First-principles data

monoclinic Ba1 Mg3 O6 Sr2 (C2) by SevenNet-0 (machine-learned potential) → energy of formation -2.62 eV/atom
hexagonal lanthanum sesquioxide, vanadium incorporated on the lanthanum sublattice, 1 in every 18 substituted by PBEsol+SOC → net spin moment of the cell 1.987 μB, largest spin moment on one atom 1.693 μB, largest orbital moment on one atom, in size 0.002 μB
orthorhombic carborundum (SiC) (Amm2), (010) face, 6.3 Å thick by LDA → work function 4.66 eV; vs experiment: SiC (4H, P63mc): work function 4.5 eV
TiNi5As (P4/mmm), neutral As-on-Ni antisite (10-fold site), 28-atom cell by r2SCAN → density of states within about 0.4 eV of the Fermi level 0.590 states/eV per atom
tetragonal Ag1 Rh2 Sc3 (110) (P4/mmm), 6.8 Å thick by BEEF-vdW (remark: doubtful: it includes the strain energy of another functional's geometry) → surface energy 1.33 J/m2
Y2PtAg (P4/mmm) by HSEsol → mean Fermi velocity 6.216 10⁵ m/s
trigonal Ga1 Ru1 U1 (P31m), neutral gallium vacancy defect (v_{Ga}), calculated in a cell of 27 atoms by PBEsol → mean outward shift of the defect site's first shell of neighbours -0.229 Å, largest shift of a host atom 1.862 Å
orthorhombic nickel disulphide (NiS2) (Pnnm), (100) face, 13.6 Å thick by SOGGA → density of states within about 0.2 eV of the Fermi level 0.762 states/eV per atom
monoclinic Cs4 O4 Ru1 (C2/m) by HSE06 → net moment 0.22 μB/atom
monoclinic C6 Ti5 Zr1 (C2/m), nitrogen incorporated on the carbon sublattice (N_{C}) (site 1 of 2), 1 in every 18 substituted by r2SCAN+D3(BJ) → density of states within about 0.4 eV of the Fermi level 0.148 states/eV per atom
Ti3IrCo2 (P-3m1) by BEEF-vdW (remark: doubtful: it includes the strain energy of another functional's geometry) → energy of formation -0.55 eV/atom
rhombohedral Cr3 Ga1 Mn2 S8 (R-3m) by PBE0 → computed widest gap near the Fermi level 1.964 eV, computed gap between filled and empty levels 1.964 eV, largest spin moment on one atom 4.286 μB
tetragonal La1 N1 P1 Rh1 (100) (P4/nmm), 7.8 Å thick by PET-MAD-S 1.6 (machine-learned potential) → surface energy 1.42 J/m2
orthorhombic ordered Ba0.5Sr0.5Al (Cmcm) by r2SCAN → density of states within about 0.2 eV of the Fermi level 0.512 states/eV per atom
LaPt2Zn2 (I4/mmm) by HSE06 (remark: doubtful: it includes the strain energy of another functional's geometry) → energy of formation -0.92 eV/atom
CdHfF6, (001) film, about 8 Å thick by r2SCAN → computed band gap 6.17 eV